First-principles data

MACE-MPA-0 (machine-learned potential) run on orthorhombic Ta₁₁Mn [Cmmm] finished: bulk elastic modulus = 216 GPa
PET-OMat-S (machine-learned potential) run on Y3Ru2Zn4 [C2/m] finished: bulk elastic modulus = 73 GPa
MACE-MPA-0 (machine-learned potential) run on rutile HfO₂ finished: bulk elastic modulus = 211 GPa [measured: HfO2 (PbCl2 type, Pnma): bulk modulus 340 GPa]
DFT (PBEsol) run on trigonal Nb₃TiC₂Sn₂ [P3m1] finished: bulk elastic modulus = 163 GPa
DFT (PBEsol) run on Nb6FeRu [Pm-3] finished: bulk elastic modulus = 218 GPa
PET-OMAD-S (machine-learned potential) run on ZrAuIn [P-42m] finished: bulk elastic modulus = 102 GPa
SG4 run on MgZn3SSe3 [P3m1] finished: bulk elastic modulus = 63 GPa
DFT (PBEsol) run on hexagonal Rb₂NaBi [P6₃/mmc], on the lattice of K2NaBi finished: bulk elastic modulus = 18 GPa
PET-OMat-S (machine-learned potential) run on orthorhombic VSn₂ [Fddd] finished: bulk elastic modulus = 87 GPa
SevenNet-0 (machine-learned potential) run on Zn5Se4Te [R3m] finished: bulk elastic modulus = 54 GPa
MACE-MPA-0 (machine-learned potential) run on Co11Si5 [Pm-3m] finished: bulk elastic modulus = 246 GPa
PET-OMat-S (machine-learned potential) run on orthorhombic Sr₄Ni₃P [Pmm2], on the lattice of Sr4Pt3P finished: bulk elastic modulus = 24 GPa
r2SCAN meta-GGA run on tetragonal Rb₃NbO₄ [I4̄2m] finished: bulk elastic modulus = 32 GPa
SevenNet-0 (machine-learned potential) run on full-Heusler TiFe2Ge [Fm-3m] finished: bulk elastic modulus = 197 GPa
PET-MAD-S 1.6 (machine-learned potential) run on tetragonal NbS [I4₁md] finished: bulk elastic modulus = 174 GPa
DFT (PBEsol) run on tetragonal CuMo₈ [I4/mmm] finished: bulk elastic modulus = 259 GPa
EAM (force field) run on orthorhombic Fe₅Ni₆Al [Immm] finished: bulk elastic modulus = 118 GPa
PET-OMat-S (machine-learned potential) run on monoclinic RuCo₂Ni [Cm] finished: bulk elastic modulus = 172 GPa
PET-OMat-S (machine-learned potential) run on MoCu2Al [P4/mmm] finished: bulk elastic modulus = 164 GPa
MACE-MPA-0 (machine-learned potential) run on tetragonal TaVNi₁₂Ga₂ [I4/mmm] finished: bulk elastic modulus = 197 GPa
MACE-MPA-0 (machine-learned potential) run on monoclinic Fe₂Au₆Li [C2/m] finished: bulk elastic modulus = 119 GPa
MACE-MPA-0 (machine-learned potential) run on tetragonal IrNiCu₃Al₅ [P4mm] finished: bulk elastic modulus = 155 GPa
MACE-MPA-0 (machine-learned potential) run on MgSc2ZrO [P4/mmm] finished: bulk elastic modulus = 102 GPa
HSE06 hybrid DFT run on Hf2BiAs [R-3m] finished: bulk elastic modulus = 108 GPa